Q: What does HSE06 give for L12 Fe3Ga in Pm-3m, cubic (biaxially strained by +2% in the (001) plane, cell otherwise fixed)?
A: The net moment is 2.2 μB per atom.